Q: What does HSE06 (partly with r2SCAN force constants) + T-matrix and Boltzmann transport give for the As_Ga defect in ZnInGaO4 in R3m (ordered model, charge +2, no free-carrier scattering, 1e20 defects/cm³, 300 K, relaxation-time approximation) (remark: the same calculation in r2SCAN missed its lab check on dopants that give free carriers; the defect's scattering is probably a little low; the real, disordered material conducts heat much less well)?
A: The phonon mean free path (below which 50% of the heat is carried) is 170 nm.